Computed values

When KPb2Cl5 (P21/c) is calculated with RPBE (remark: the highest of several in any direction), the LO phonon at Γ is 213 cm⁻¹.
We ran PBE+D3 on NdGaO3 (Pnma) (remark: the highest of several in any direction) and found that its LO phonon at Γ is 618 cm⁻¹.
We ran RPBE on ilmenite NiTiO3 (R-3) (remark: the highest of several in any direction) and found that its LO phonon at Γ is 678 cm⁻¹.
We ran revPBE+D3 on Ag2WO4 (Pnn2) (remark: the highest of several in any direction) and found that its LO phonon at Γ is 860 cm⁻¹.
When wurtzite ZnO (P63mc) is calculated with r²SCAN+D3 (remark: the highest of several in any direction), the LO phonon at Γ is 574 cm⁻¹. When ZnO (P63mc) is measured, the zone-centre LO phonon is 72 meV (hexagonal, 300 K).
We ran r2SCAN on orthorhombic K2SO4 (remark: the highest of several in any direction) and found that its LO phonon at Γ is 1175 cm⁻¹.
We ran B3LYP on zircon-type LuVO4 (I41/amd) (remark: the highest of several in any direction) and found that its LO phonon at Γ is 970 cm⁻¹.
When rock-salt YbS (Fm-3m) is calculated with r²SCAN+rVV10 (remark: the same as its TO mode, since it is a metal in this method), the LO phonon at Γ is 236 cm⁻¹. Measurements on it find a zone-centre LO phonon of 272 cm⁻¹ (300 K).
When wittichenite BiCu3S3 is calculated with r²SCAN+D4 (remark: the highest of several in any direction), the LO phonon at Γ is 355 cm⁻¹.
We ran PBE+U on CaWO4 (I41/a) (remark: the highest of several in any direction) and found that its LO phonon at Γ is 868 cm⁻¹.
When K3GdF6 (P21/c) is calculated with r²SCAN+D4 (remark: the highest of several in any direction; with HSE06's ε∞), the LO phonon at Γ is 444 cm⁻¹.
When rock-salt LaS (Fm-3m) is calculated with r²SCAN+D3 (remark: the same as its TO mode, since it is a metal in this method), the LO phonon at Γ is 265 cm⁻¹.
We ran r²SCAN+D4 on xenotime TmPO4 (remark: the highest of several in any direction) and found that its LO phonon at Γ is 1200 cm⁻¹.
When KNb3O8 (Cmcm) is calculated with RPBE (remark: the highest of several in any direction), the LO phonon at Γ is 950 cm⁻¹.
We ran r²SCAN+D4 on spinel CdCr2O4 (Fd-3m) (remark: the highest of several; with HSE06's ε∞) and found that its LO phonon at Γ is 694 cm⁻¹.
When bismuthinite (Bi2S3) (Pnma) is calculated with PBE (remark: the highest of several in any direction), the LO phonon at Γ is 289 cm⁻¹.
When olivine LiNiPO4 is calculated with PBE+D3 (remark: D3 may have made this false; the highest of several in any direction), the LO phonon at Γ is 1122 cm⁻¹.
We ran HSE06+D3 on rutile MgF2 (remark: the highest of several in any direction) and found that its LO phonon at Γ is 631 cm⁻¹.
We ran PBE on calcite-type FeBO3 (remark: the highest of several in any direction) and found that its LO phonon at Γ is 1246 cm⁻¹.
When TbMnO3 (Pnma) is calculated with HSE06+D3 (remark: the highest of several in any direction), the LO phonon at Γ is 751 cm⁻¹.
We ran PBE0 on Sc3CrO6 (R-3) (remark: the highest of several in any direction) and found that its LO phonon at Γ is 751 cm⁻¹.
When cubic SrTiO3 is calculated with PBEsol (remark: the highest of several), the LO phonon at Γ is 764 cm⁻¹.
When delafossite CuInO2 is calculated with HSE06 (remark: the highest of several in any direction), the LO phonon at Γ is 721 cm⁻¹.
When berndtite (SnS2) (P-3m1) is calculated with PBE (remark: the highest of several in any direction), the LO phonon at Γ is 343 cm⁻¹.